Computed values

HSE06 hybrid DFT run on HfTiS3Se (space group P3m1), neutral S vacancy (site 2 of 3), 24-atom cell (remark: doubtful: the moment doesn't fit the electron count, so bands are partly filled on this k-mesh) finished: calculated highest occupied to lowest unoccupied eigenvalue gap = 0.000 eV, total magnetization of the cell = 1.5 μ_B, largest atomic spin magnetic moment = 0.173 μ_B